Computed values

Formula	System	Theory	Remark	Result
W/S/W sandwich with bcc (110) leads and an S coverage of 3.5 atoms/nm²	bottom-up layer sequence, 0° between close-packed rows	DFT-r2SCAN	this method missed its lab check; an idealized interface	work of separation (at the weakest cut) 4.59 J/m²
bcc Mo Σ33(714)[11-2] STGB	-	RPBE	not checked against measurements	work of separation 3.82 J/m²
Σ33(441)[1-10] STGB in an fcc copper bicrystal	-	RPBE	not checked against measurements; a lower structure may exist; may depend on the cell's size	work of separation 1.98 J/m²
Σ9 [1-10] (5 5 11)/(1 1 13) ATGB in fcc Ir	-	DFT-r2SCAN	not checked against measurements	work of separation 4.77 J/m²